{"compound": "GaCuBe2Se4", "space_group": "#121", "method": "PBEsol", "V/N [Å³/atom]": 19.3}